| Crystal | Symmetry | Functional | Result |
|---|---|---|---|
| Li3PSSe3 | Cm | DFT (PBEsol) | m$_e$* 1.20 m_0 |
| MgGeSe$_3$ | R$\bar{3}$ | rMS-RPBEl | volume 23.1 Å³ per atom |